As measured, PbTe (Fm-3m) has a formation enthalpy of -16.7 kcal/mol, or -0.362 eV/atom (altaite). We ran r2SCAN+rVV10 on rock-salt lead telluride (Fm-3m, no. 225) and found that its energy of formation is -0.5 eV/atom. We ran HSE06 hybrid DFT on BeNaSb (P63/mmc, no. 194) and found that its calculated band gap is 1.4 eV. When Br2InTl (Fm-3m, no. 225) is calculated with r2SCAN+rVV10, the energy of formation is -0.8 eV/atom. When LaYTe (I4/mmm) is calculated with PBEsol with the coupling to phonons, the Sommerfeld coefficient γ is 12.55 mJ/(mol K²). We ran r2SCAN meta-GGA on CuAl2-type iron distannide and found that its net moment is 0.0 μB/atom. We ran r2SCAN meta-GGA on AgBiO2 (R-3m, no. 166) and found that its calculated least direct gap is 2.30 eV. We ran r2SCAN meta-GGA on AlBBe (F-43m, no. 216) and found that its volume is 10 Å³/atom. When AlCl2GaI2 (Cmcm, no. 63) is calculated with r2SCAN+D4, the volume is 36 Å³/atom. We ran DFT (PBEsol) on NbRuB3 (Cmcm) and found that its energy of formation is -0.6 eV/atom. When Na6O5Zr (I4mm, no. 107) is calculated with r2SCAN meta-GGA, the lattice thermal conductivity in its best direction at 300 K by the Boltzmann equation in r2SCAN is 3.72 W/(m K), the free path beyond which half of the heat is carried at 300 K by the Boltzmann equation in r2SCAN is 20.8 nm, the mean lattice thermal conductivity with one isotope of each element at 300 K by the Boltzmann equation in r2SCAN is 3.72 W/(m K) and the share of the heat-carrying phonons' scattering that is by four-phonon collisions at 300 K by the Boltzmann equation in r2SCAN is 8 %. We ran r2SCAN meta-GGA on KO2Rh (P63/mmc, no. 194) and found that its density is 5.75 g/cm³, its energy above competing phases is -52 meV/atom and its cohesive energy is 4.27 eV/atom. We ran r2SCAN meta-GGA on GaAlSe3 (Cmc21) and found that its mean electron mass is 0.40 m_e. We ran r2SCAN meta-GGA on PrPdCdZn3 (R3m) (remark: 4f moments left out) and found that its net moment is 0.0 μB/atom. When O6PbSi2 (C2, no. 5) is calculated with r2SCAN meta-GGA (remark: without LO-TO splitting), the top optical phonon is 1070 cm-1. When HgMg4O5 (P3m1, no. 156) (temperature: 300) is calculated with r2SCAN meta-GGA, the mean lattice thermal conductivity with one isotope of each element at 300 K by the Boltzmann equation in r2SCAN is 16.87 W/(m K), the share of the heat-carrying phonons' scattering that is by four-phonon collisions at 300 K by the Boltzmann equation in r2SCAN is 6 % and the free path beyond which half of the heat is carried at 300 K by the Boltzmann equation in r2SCAN is 22.5 nm. We ran r2SCAN meta-GGA on AsLa4Nb3O16 (P-4, no. 81) and found that its density is 5.76 g/cm³, its energy above competing phases is 5 meV/atom and its cohesive energy is 6.69 eV/atom. We ran r2SCAN meta-GGA on NbTa2 (Cmme, no. 67) and found that its net moment is 0.0 μB/atom. We ran DFT (PBEsol) on CuLu2Si3 (Imm2, no. 44) and found that its product of λ and the phonons' mean square energy is 177 meV² and its logarithmic mean energy of the phonons that couple is 16.6 meV. We ran r2SCAN meta-GGA on BLaPbS4 (P21, no. 4) and found that its calculated least direct gap is 2.43 eV. When PtSe4Zr (P-3m1, no. 164) is calculated with r2SCAN meta-GGA, the electronic permittivity is 13.82. We ran r2SCAN+rVV10 on NbRbS2Se (Cc, no. 9) and found that its calculated Kane energy of the transition across the least direct gap is 0.00 eV. When Tl2GeCl4 (Aea2) is calculated with DD-r2SCANH with spin-orbit coupling, the excess of the least direct gap over the band gap by DD-r2SCANH is 0.23 eV. When Sm3Ta2N6 (I4/mmm) is calculated with r2SCAN meta-GGA, the density is 9.48 g/cm³, the energy above competing phases is -4 meV/atom and the states at Fermi level is 0.12 per eV per atom. When Sc2PCl2 (P-3m1) is calculated with rev-vdW-DF2, the energy of formation is -2.0 eV/atom. We ran r2SCAN+rVV10 on Ba7Ga4Sb9 (Pmmn, no. 59) and found that its width of the hyperbolic range of photon energy is 0.44 eV, its chroma C* is 2, its lightness L* is 70, its redness a* is -1, its yellowness b* is -1 and its least plasma energy over polarisations is 0.08 eV. When InO8Sb2Y (P-31m, no. 162) is calculated with a calculation of effective masses (r2SCAN on HSE06's structure, without spin-orbit coupling), the mean hole mass is 8.56 mₑ, the density-of-states mass of the electrons is 0.39 mₑ, the electron mass in the lightest direction is 0.40 mₑ, the electron mass in the heaviest direction is 0.42 mₑ, the electrons' distance to the next band at their edge is 2.38 eV and the density-of-states mass of the holes is 10.51 mₑ. We ran r2SCAN meta-GGA on NbSnTa (I4/mmm, no. 139) and found that its volume is 20 Å³/atom. When cadmium germanium nitride (CdGeN2) (I-42d, no. 122) is calculated with r2SCAN meta-GGA, the mean electron mass is 0.15 m_e. We ran r2SCAN meta-GGA on Ca2HfO6Ti (P21/c, no. 14) and found that its density is 5.61 g/cm³, its energy above competing phases is 12 meV/atom and its cohesive energy is 6.76 eV/atom. When CsCd(NO2)3 (R3) is calculated with r2SCAN meta-GGA, the density is 3.93 g/cm³, the energy above competing phases is 101 meV/atom and the cohesive energy is 3.73 eV/atom. We ran HSE06 hybrid DFT on CdLi2P2Zn (R3m, no. 160) and found that its calculated least direct gap is 1.81 eV. When AsCuYb (P63/mmc, no. 194) is calculated with HSE06 hybrid DFT, the calculated band gap is 0.1 eV.